Computed values

LDA on r2SCAN+rVV10 geometries run on parallel-plate capacitor of wurtzite-type AlN(0001) with both Pt(111) plates grounded, 8 cation planes thick, fcc Pt strained to fit the film, single domain, with 1/3 O added for each outermost cation at its top interface, polarized toward the top interface (remark: not checked against measurements; an electrode reconstructed; an interface reacted; an electrode reconstructed in the reference capacitor; includes any change in the interface's reconstruction) finished: energy change from the stoichiometric interface (relative to O2 at 0 K, uncorrected) = -2.00 eV per O added
optB88-vdW//rev-vdW-DF2 run on CH3 adsorbed on Al-terminated θ-CuAl2(001) precovered with 3.8 (Cp) per nm², supercell area of 1.83 nm² (remark: the same calculation in rev-vdW-DF2 missed its lab check on clean surfaces; the surface itself rearranges; the search may have missed a lower arrangement of the layer) finished: adsorption energy (negative if bound) = -1.72 eV